Calculated properties

Formula; Space group; System; lab value; Method; Remark; Result
an N dangling bond (backed by three Ga) with added F near the interface of SiO2 on the polar faces of GaN; -; 1.1 Å into the GaN from interface 2, the N face, (000-1), of GaN against SiO2; -; HISS; "one site in one model; the site was built around H, so may be tight; a lower structure may be missing; the passivant doesn't stay bonded at the defect; the defect moves or rebonds away from this site; not checked against measurements"; "binding energy (positive if bound) relative to a free F atom (charge -1 before and after) 2.05 eV; binding energy (positive if bound) relative to a free F atom (Fermi level at mid-gap of GaN) 1.83 eV; binding energy (positive if bound) relative to a free F atom (Fermi level at the CBM of GaN) 3.41 eV"
Sc on Hf's site near the interface of amorphous HfO2 on amorphous SiO2; -; 0.0 Å into the amorphous HfO2 from interface 2, at a site bonded to 7 O; -; TASK; "one site in one model; shallow levels aren't counted; a charge that is stable in HSE06 wasn't tried in r2SCAN"; stable charge across the gap of amorphous HfO2 -1 e
rutile SnO2(110) bearing terminal and bridging OH at 4.7 and 4.7 nm⁻² respectively; -; "surface O atom (bonded to 2 Sn, and to Ga of the adsorbate; 0.7 Å below the adsorbate-free surface's top heavy atom; one of 2 alike) beside the adsorbed product of the step O-H* + O-GaEt2* → (O)2GaEt* + C2H6 (earlier: GaEt3 binds at O-H and loses Et as C2H6), adsorbed at a surface density of 0.78 × 10¹⁴ per cm²"; -; r²SCAN+rVV10; the product may have lower forms; "shortest bond length O-Sn 2.04 Å; longest bond length O-Sn 2.06 Å; bond length O-Ga (to the adsorbate) 2.17 Å"
rhombohedral barium metatitanate; -; Ag dopant on a Ti site; -; DFT (r2SCAN); the spin is unsure; "unpaired electrons (charge +1) 0.0; unpaired electrons (charge 0) 1; unpaired electrons (charge -1) 2; unpaired electrons (charge -2) 1; unpaired electrons (charge -3) 0.0; local moment on the Ag atom (charge 0, in its PAW sphere) 0.32 μB"
β-trisilicon tetranitride; P63/m, No. 176; complex formed by a Mg dopant on a Si site and a Si-on-N antisite defect, charge -2, spin 1/2, on the N site with 3 Si at a mean 1.74 Å, about Cs symmetry, nucleus: Si with 4 N at 1.75 to 1.76 Å, 2.83 Å from the atom with the most spin; -; DD-PBE0 on HSE06 geometries; the isotropic part lacks core polarization; "isotropic ²⁹Si hyperfine coupling a 10.4 MHz; axial ²⁹Si hyperfine coupling b (A∥ = a + 2b) -1.29 MHz"
a free-standing (110) film of 10 cation layers cut from zinc blende (F-43m) ZnO; -; indexed on a 4.5 × 4.5 × 4.5 Å cell, 2×2 cell, with 3 H2O taken up on each face per 58 Å² cell; -; one-shot HSE06 on r²SCAN+rVV10 orbitals and geometries; "not checked against measurements; sensitive to the arrangement of H; the k-mesh can miss a band edge"; electron affinity (from the bulk band edge, mean of both faces) 3.40 eV
aluminium; Fm-3m, No. 225; randomly distributed substitutional I on Al sites, concentration of 2.9 per 100 host sites, no thermal vibrations, isotropic average; -; PBEsol + Kubo-Greenwood; "many defects may have changed form on relaxing; a cell changed shape, which a film might not allow"; "residual resistivity 9.8 μΩ cm; residual resistivity per defect concentration 3.4 μΩ cm per % of sites"
H3O⁺-assisted cleavage of the Hf–N bond in HfF3-NH2 (a model cluster for the oxidized hafnium nitride surface) by HF in water; -; 1 M pre-complexed etchant, +3 explicit H2O, new metal-ligand bond forms first; -; r²SCAN-D4/SMD//B3LYP-D4; "this method missed its lab check; includes the metal's uptake of water; the metal may hold too few waters"; "Gibbs energy of the reactant complex relative to the separated reactants (25 °C) -170.4 kJ/mol; Gibbs energy of the first transition state relative to the separated reactants (Hf-F forms and H transfer, 25 °C) -149.5 kJ/mol; Gibbs energy of the intermediate relative to the separated reactants (with the bond whole and a new group other than water on the metal, 25 °C) -187.5 kJ/mol; Gibbs energy of the second transition state relative to the separated reactants (Hf-N breaks and 2 H transfers, 25 °C) -141.9 kJ/mol; Gibbs energy of the product complex relative to the separated reactants (25 °C) -234.1 kJ/mol"
cobalt metal; Fm-3m, No. 225; (111) surface plane, assuming the surface does not reconstruct; Co (fcc, Fm-3m): work function = 5 eV; DFT (PBEsol); not checked against measurements; work function 5.19 eV
tetragonal SrTiO3; I4/mcm; Ag on Ti's site, net spin 0 μB at charge +1 and 1 μB at charge 0; -; r²SCAN + one-dimensional multiphonon theory with HSE06 coupling; "the same atoms are lower as another defect; one charge is never the lowest (negative U); the carrier changes its orbital on the way; depends on the cell's size; may include a distortion of the host itself; from an extrapolated curve; other routes probably dominate; such values missed their lab check badly, and real capture can be far faster"; direct multiphonon capture cross-section at 300 K (electron capture at charge +1) 5.3e-18 cm²
the reaction SiH3N(CH3)2* → N(CH3)2* + SiH3* on Co/Si-terminated CoSi(100) precovered with 8.5 Cl per nm²; -; 1.17 nm² cell; -; RPBE//rev-vdW-DF2; "the surface itself rearranges; the layer rearranges into a higher form than its reference, and a lower one may exist; a lower path, on which other bonds change too, may exist; only an estimate, as no saddle converged; the reactant is unbound in this method, so this means little"; activation barrier from the adsorbed reactant 5.46 eV
the gas-phase protolysis GaH(C2H5)2 + H2 → GaH2(C2H5) + C2H6; -; -; -; transition-state theory with Eckart tunneling on PBE0-D3(BJ)//ωB97X-D3(BJ); the same calculation in ωB97M-V missed its lab check on rates; "log10 of the rate constant in cm³ molecule⁻¹ s⁻¹ (100 °C, high-pressure limit) -27.4; log10 of the rate constant in cm³ molecule⁻¹ s⁻¹ (200 °C, high-pressure limit) -24.3; log10 of the rate constant in cm³ molecule⁻¹ s⁻¹ (300 °C, high-pressure limit) -22.3; log10 of the rate constant in cm³ molecule⁻¹ s⁻¹ (400 °C, high-pressure limit) -20.8"